Computed values

At the PBE level, HfZr3O8 (Amm2) (+0.5% biaxial strain in the (010) plane) shows a theoretical Eg^dir of 4.132 eV.

At the PBE level, Ba3HfTi2O9 (Pmm2) (+0.8% uniaxial strain along [010]) shows an atomic volume of 13.9 Å3/atom.